First-principles data

* orthorhombic BaZnOSe (Cmcm): r2SCAN calculated change in the smallest direct energy gap per unit volumetric strain -2.83 eV, inverse volume compressibility 58.4 GPa
* orthorhombic LiGeNbO5 (Pnma): r2SCAN calculated change in the smallest direct energy gap per unit volumetric strain -0.38 eV, inverse volume compressibility 101 GPa